Within DD-RSH-CAM, Be on La's site in hexagonal La2O3 in P-3m1 is found to have a distance from the Be atom to its nearest neighbour, O (charge -1) of 1.58 Å and a displacement of the Be atom from the lattice site (charge -1) of 1.19 Å. Within DD-RSH-CAM, Be replacing Ce (Be_{Ce}) in ceria (CeO2) in No. 225 is found to have a distance from the Be atom to its nearest neighbour, O (charge -2) of 1.55 Å and a displacement of the Be atom from the lattice site (charge -2) of 1.30 Å.